Simulation summary

Task: estimate the HSE06 result for V4C2PS (P-6m2).
Answer: density of states within about 0.4 eV of the Fermi energy 0.394 states/eV per atom

Task: estimate the r2SCAN+rVV10 result for a 2D form of InGe6Te8 (No. 148) (2 monolayers).
Answer: cleavage energy E_cl 0.4 J/m^2

Task: estimate the RS-DDH result for Ba8SbAs3H4 (No. 107).
Answer: calculated bandgap 1.2 eV

Q: What does r2SCAN+rVV10 give for Rb2LiCoCl6 (No. 164)?
A: The E_form is -1.8 eV per atom.

Q: What does N12 give for SrZnOTe (No. 186)?
A: The calculated direct gap E_g,dir is 1.892 eV.

Q: What does r2SCAN give for Ag3GeS4 (No. 31)?
A: The density of states within about 0.4 eV of the Fermi energy is 0.597 states/eV per atom.

Q: What does rMS-RPBEl give for Fr2Te3 (No. 36) (remark: doubtful: it includes the strain energy of another functional's geometry)?
A: The E_form is -0.8 eV per atom.

Q: What does LDA give for IrRh7 (No. 225)?
A: The density of states within about 0.4 eV of the Fermi energy is 1.303 states/eV per atom.

Task: estimate the PBEsol result for BaWN3(110) surface (No. 12) (slab thickness = 14.9 Å).
Answer: ionisation energy 2.7 eV

Q: What does SevenNet-0+D3(BJ) (machine-learned potential) give for ZnAl2SiAs4 (No. 121)?
A: The stiffness matrix element C44 is 34.07 GPa, the VRH Poisson's ratio is 0.333, the longitudinal sound velocity v_l (polycrystalline) is 5.011 km s⁻¹, the transverse acoustic velocity v_T in polycrystalline form is 2.509 km s⁻¹ and the θ_D from elastic constants is 297.9 K.

Q: What does vdW-DF2 give for VIr5 (No. 65) (remark: doubtful: it includes the strain energy of another functional's geometry)?
A: The E_form is -0.2 eV per atom.

Task: estimate the rVV10 result for a 2D form of ZrS2I2 (No. 12) (2 monolayers).
Answer: calculated direct gap E_g,dir 1.346 eV

Task: estimate the TM result for SrI2(010) surface (No. 61) (slab thickness = 22.7 Å).
Answer: electron affinity χ 2.7 eV

Task: estimate the GAM result for MgCu2SiSe4(100) surface (No. 121) (slab thickness = 11.3 Å).
Answer: ionisation energy 5.6 eV

Q: What does r2SCAN give for a neutral vacancy on the Al sublattice (14-fold site) in ScFe4Al8 (No. 139) (26-atom simulation cell)?
A: The mean outward relaxation of the nearest neighbours around the defect is -0.013 Å and the max. displacement of host atoms is 0.169 Å.

Task: estimate the HSE06 result for a neutral Al-on-Mo antisite defect (next to 12 Al) in Mo2RuAl5 (No. 123) (32-atom supercell, elemental reference states) (remark: doubtful: it includes the strain energy of another functional's geometry).
Answer: formation energy 1.0 eV

Task: estimate the PBEsol result for an Ag atom occupying a Cu lattice site in stannite-type Cu2CdGeTe4 (1 of 8 replaced).
Answer: calculated largest energy gap near the Fermi level 0.284 eV and calculated E_LUMO − E_HOMO 0.000 eV

Task: estimate the r2SCAN result for V6CoPd (No. 200).
Answer: density of states within about 0.4 eV of the Fermi energy 1.189 states/eV per atom

Task: estimate the HISS result for the (100) surface of Hf2PdSi2 (C2/m) (17.9 Å film).
Answer: calculated bandgap 0.0 eV

Task: estimate the EAM (force field) result for Ni2Cu(001) surface (No. 15) (slab thickness = 6.1 Å).
Answer: surface energy 1.6 J/m^2

Task: estimate the r2SCAN result for Hf2CrN3(001) surface (No. 139) (slab thickness = 6.6 Å).
Answer: density of states within about 0.2 eV of the Fermi energy 0.259 states/eV per atom, spin polarization P close to the Fermi level 9.45 % and largest local magnetic moment (spin contribution) 2.890 μ_B

Q: What does SevenNet-l3i5 (machine-learned potential) give for a neutral vacancy on the O sublattice (next to 3 Zn) in KNaZn3O4 (No. 8) (27-atom supercell, elemental reference states)?
A: The formation energy is 3.7 eV.

Q: What does HSE12s give for a neutral vacancy on the Si sublattice (site 5 of 5) in Ge8Si5C3 (No. 8) (48-atom simulation cell)?
A: The density of states within about 0.4 eV of the Fermi energy is 0.177 states/eV per atom.

Q: What does HSE06 give for CsMnBr3(10-10) surface (No. 194) (slab thickness = 19.6 Å) (remark: not the ground state)?
A: The mean NN distance is 2.912 Å, the vertical distance between the film's topmost and bottommost nuclei is 17.70 Å and the shortest interatomic distance is 2.667 Å.